Simulation summary

According to HSE06, a Si DB with two Si and one O nearest neighbours near the interface of Si(001)/SiO$_{2}$/HfO$_{2}$:La (0.5 Å into the Si from interface 1, the upper (001) face of Si against SiO2, total charge 0, reaction: Si• + H2 → Si-H + H) (remark: one path at one site in one model; the released atom ends up bonded, not free; may include a change elsewhere in the stack; this method missed its lab check) has an energy change from the isolated neutral dangling bond and gaseous H$_{2}$ to the initial state of 0.02 eV, a saddle-point energy relative to the neutral dangling bond and H$_{2}$ at infinite separation of 0.94 eV and a reaction energy ΔE$_{r}$ with non-interacting reactants and non-interacting products of 0.89 eV. At the PBEsol level, H randomly substituted for C in WC [P$\bar{6}$m2] (c = 11.8/100 per lattice site, or 24% relative to C sites only) (remark: not fully relaxed) shows a typical nearest-neighbor distance d(H–H) of 2.50 angstrom, a typical distance d(H–C) to the closest C atom of 2.60 angstrom, a typical distance d(H–W) to the closest W atom of 1.95 angstrom, a typical nearest-neighbor distance d(C–C) of 2.83 angstrom, a typical distance d(C–W) to the closest W atom of 2.16 angstrom and a typical nearest-neighbor distance d(W–W) of 2.81 angstrom. At the RPBE//rev-vdW-DF2 level, the reaction Al(CH3)Cl* → AlCl* + CH3* on Rh(111) shows a forward activation barrier from the adsorbed reactant of 0.20 eV. At the r2SCAN on HSE06 geometries level, interstitial O in cubic Y2O3 [Ia-3] (charge -1, spin 1/2, about C1 symmetry, nucleus: O with 4 Y at 2.24 to 2.34 Å and 1 O at 2.29 Å, 2.29 Å from the atom with the most spin) (remark: this charge is never the stable one; in a test radical the isotropic part was over 25% off the all-electron value) shows an isotropic hyperfine parameter a for ¹⁷O of -64.3 MHz and an anisotropic part b of the ¹⁷O hyperfine interaction (A∥ = a$_{iso}$ + 2b) of -44.2 MHz. According to RPBE//rev-vdW-DF2, SiCl$_{2}$CH$_{3}$* → CH$_{3}$* + SiCl$_{2}$* on Si-terminated tetragonal WSi$_{2}$(112) (remark: only an estimate, as no saddle converged) has a forward activation barrier from the adsorbed reactant of 1.34 eV. At the r2SCAN on HSE06 geometries level, a missing indium atom neighboring aluminum incorporated on the zinc sublattice in ZnGaInO$_{4}$ [P2/m] (Ga and Zn ordered in rows, charge -1, spin 1/2, on the In site with 6 O at a mean 2.19 Å, about Cs symmetry, nucleus: Ga with 5 O at 1.85 to 2.16 Å, 4.63 Å from the atom with the most spin, mean of 2 alike) (remark: the isotropic part lacks core polarization; in a test radical the isotropic part was over 25% off the all-electron value) shows an A$_{iso}$(⁶⁹Ga) of -7.41 MHz and a dipolar hyperfine coupling T(⁶⁹Ga) (A∥ = A$_{iso}$ + 2T) of 0.37 MHz. At the RPBE//r2SCAN+rVV10 level, initially clean Mo(110) after adsorption of 1.2 S atoms per nm² (lateral cell area of 0.84 nm²) (remark: r2SCAN+rVV10 missed its lab check on level shifts) shows a work function (WF) of 4.49 eV and a work function shift with respect to the unmodified surface of 0.11 eV. At the RPBE//r2SCAN+rVV10 level, the reaction Ni* + PEt3(g) → Ni(PEt3)* at a top Ni atom (originally bonded to 5 Cl) on NiCl$_{2}$(10$\bar{1}$4) facet (lateral cell area of 1.44 nm²) (remark: not checked against measurements) shows a ligand-uptake reaction energy of -0.65 eV. At the r2SCAN-D4//PBE0-D3(BJ) level, the gas-phase reaction SiCl2(SMe2) → SiCl2 + Me2S (remark: not checked against measurements) shows a BDE_298 of 82.5 kJ mol⁻¹. According to LDA on r2SCAN+rVV10 geometries, a self-supporting (110)-cut sheet of tetragonal anatase (I41/amd) TiO$_{2}$ made up of 6 layers of cations (nothing adsorbed on either face) (remark: not checked against measurements; these methods wrongly put other TiO2 phases below rutile) has a formation energy from the bulk rutile polymorph (P42/mnm) of 689.3 meV per cation and an energy of the parent bulk crystal relative to bulk rutile (P42/mnm) of -35.8 meV per cation. According to ωB97M-V/SMD//B3LYP-D4 with no outer waters, the aqueous conversion of [Cd(NO3)2(H2O)4] (pentagonal bipyramidal, singlet, ligand bound by 3 O) to [Cd(NO3)2(H2O)3] (pentagonal bipyramidal, singlet, ligand bound by 4 O) (balanced by liquid water; ligand, in any protonation state: nitrate) (remark: not checked against measurements) has a standard ΔG at 25 °C of -4.2 kJ mol⁻¹. At the HSE06 on r2SCAN geometries level, an O atom (bonded to 1 In, 1 Ga and 1 Zn at 1.89 to 2.07 Å) in amorphous indium gallium zinc oxide with an atomic ratio of In:Ga:Zn = 2:2:1 (quenched, defect-free, sample ID 4) (remark: such values missed their lab check; a learned potential made the glass) shows a ¹⁷O C_Q of 3.52 MHz.